Computed values

CuNi3In4 in Im-3m by DFT (PBEsol) -> energy of formation -0.07 eV per atom
Mo2PtAg in No. 25 by BEEF-vdW -> energy of formation 0.16 eV per atom
SrCaNb2B8 in Immm by BEEF-vdW -> energy of formation -0.46 eV per atom
HfNbCN in Pmma by SCAN -> energy of formation -1.08 eV per atom
La3YLu2Se3S3 in Cm by PET-MAD-S 1.6 (machine-learned potential) -> energy of formation -2.20 eV per atom
Ti2VMoN4 in No. 187 by optB88-vdW (remark: doubtful: it includes the strain energy of another functional's geometry) -> energy of formation -1.33 eV per atom
BaIrRhO6 in P312 by hybrid DFT (HSE06) -> energy of formation -1.17 eV per atom
Ba4MgAl in No. 123 by DFT (r2SCAN) -> energy of formation -0.08 eV per atom
HfNbN2 in No. 25 by hybrid DFT (HSE06) (remark: doubtful: it includes the strain energy of another functional's geometry) -> energy of formation -1.27 eV per atom
Mg6PtAg in I4/mmm by PET-OMat-S (machine-learned potential) -> energy of formation -0.30 eV per atom
NbCoSi in No. 216 by rSCAN -> energy of formation -0.64 eV per atom
CaPdZnGa in No. 160 by hybrid DFT (HSE06) (remark: doubtful: it includes the strain energy of another functional's geometry) -> energy of formation -0.60 eV per atom
Na2ZnSnCl6 in No. 146 by PET-MAD-S 1.6 (machine-learned potential) -> energy of formation -1.56 eV per atom
CaCrMnP2 in No. 119 by MACE-MPA-0 (machine-learned potential) (remark: doubtful: it relaxed to a cell whose proportions differ from the given one's by over 8%) -> energy of formation -0.76 eV per atom
InGeTe3 in No. 148 by PET-OMAD-S+D3(BJ) (machine-learned potential) -> energy of formation -0.14 eV per atom
AlNbO4 in I41md by SCAN (remark: doubtful: it includes the strain energy of another functional's geometry) -> energy of formation -3.13 eV per atom
AuInSb2 in No. 99 by DFT (r2SCAN) -> energy of formation 0.18 eV per atom
ordered Mg0.75Cd0.125Zn0.125O in No. 123 by MACE-MPA-0 (machine-learned potential) -> energy of formation -2.39 eV per atom
Nb5WC3N3 in P3m1 by PET-OMAD-S (machine-learned potential) -> energy of formation -0.86 eV per atom
BaScGa in No. 129 by hybrid DFT (HSE06) -> energy of formation -0.44 eV per atom
ordered Sn2Se1.5S1.5 in No. 10 by DFT (r2SCAN) (remark: doubtful: it includes the strain energy of another functional's geometry) -> energy of formation -0.41 eV per atom
HgZn7S4Se4 in P3m1 by DFT (PBEsol) -> energy of formation -0.65 eV per atom
ordered Sc2In0.5Al0.5 in No. 187 by DFT (r2SCAN) -> energy of formation -0.43 eV per atom
CuGeAs2 in No. 122 by DFT (PBEsol) -> energy of formation 0.03 eV per atom
ordered Cs0.5Rb1.5PtH2 in No. 38 by BEEF-vdW -> energy of formation -0.30 eV per atom
Pb2CdSnTe4 in No. 99 by DFT (r2SCAN) -> energy of formation -0.40 eV per atom
NaGaTe2 in No. 140 by DFT (r2SCAN) -> energy of formation -0.72 eV per atom
ordered GaP0.5Sb0.5 in No. 122 by PET-MAD-S 1.6 (machine-learned potential) -> energy of formation -0.33 eV per atom
NiFe3 in No. 47 by DFT (r2SCAN) -> energy of formation 0.03 eV per atom
Sc3InS6 in No. 146 by DFT (PBEsol) -> energy of formation -1.59 eV per atom
Y2RuZn in No. 123 by DFT (PBEsol) -> energy of formation -0.35 eV per atom
ordered Zr0.5Ti0.5Se0.75S1.25 in No. 8 by HSE06+D3(BJ) -> energy of formation -1.58 eV per atom